Simulation summary

alpha-quartz SiO2 (space group P3221), fluorine substitutional on oxygen neighboring an interstitial hydrogen atom (F_O–H_i), charge +1, spin 1/2, about C1 symmetry, nucleus: F with 2 Si at 1.73 to 1.79 Å, part of the defect, 3.77 Å from the atom with the most spin | hybrid DFT (HSE06) (remark: this charge is never the stable one; in a test radical the isotropic part was over 25% off the all-electron value) | ¹⁹F principal hyperfine coupling constant (smallest in magnitude): 1.64 MHz | principal value of A(¹⁹F) with the second-largest magnitude: 1.82 MHz | largest-magnitude ¹⁹F HFC tensor principal component: 5.94 MHz | core spin-polarization component of the ¹⁹F isotropic HFCC: 0.34 MHz
diamond (C), substitutional fluorine impurity (F_C), charge +2, spin 1/2, about C3v symmetry, nucleus: F with 1 C at 1.46 Å, part of the defect, 1.95 Å from the atom with the most spin | hybrid DFT (HSE06) (remark: in a test radical the isotropic part was over 25% off the all-electron value) | ¹⁹F principal hyperfine coupling constant (smallest in magnitude): 3132 MHz | principal value of A(¹⁹F) with the second-largest magnitude: 3132 MHz | largest-magnitude ¹⁹F HFC tensor principal component: 3173 MHz | core spin-polarization component of the ¹⁹F isotropic HFCC: 56.2 MHz